Simulation summary

crystal  space group  functional  result
NaFePO4  Pnma  r2SCAN+U  B/G ratio 2.03; longitudinal acoustic velocity 6.50 km s⁻¹; shear-wave speed cs 3.55 km s⁻¹; mean sound speed 3.96 km s⁻¹; Debye temperature θD 528 K; κ_min 1.5 W/m-K
ScZrIn  P63/mmc, hexagonal  DFT (r2SCAN)  spectral position of the reflectivity minimum 400 nm; reflectance R(λ_dip) 43 %
AgRh2S4  Fd-3m, cubic  DFT (r2SCAN)  single-crystal elastic constant C11 133 GPa; single-crystal elastic constant C12 94.8 GPa; single-crystal elastic constant C44 16.1 GPa
Sr3CoTi2O9  P-3m1, trigonal  r2SCAN+U  average net Bader charge per Sr atom 1.63 e; average net Bader charge per Co atom 1.73 e; average net Bader charge per Ti atom 2.35 e; average net Bader charge per O atom -1.26 e
Li2GeVO5  P4/nmm, tetragonal  hybrid DFT (HSE06)  calculated Eg^dir 3.82 eV
La4Zn3Sb8  I-42m, tetragonal  r2SCAN+rVV10  volume 27 Å3/atom
Cr3Ni12Cu  P4/mmm, tetragonal  DFT (r2SCAN)  Cr 3d projected DOS at the Fermi level (states/eV per Cr atom) 1.10; Ni 3d projected DOS at the Fermi level (states/eV per Ni atom) 0.97; Cu 3d projected DOS at the Fermi level (states/eV per Cu atom) 0.35
Sr3CeTh2N6  C2/m  DFT (r2SCAN)  ΔE_hull 3 meV/atom; energy of cohesion 5.65 eV per atom; density ρ 7.35 g/cm3; E_form (SOC) -1.491 eV per atom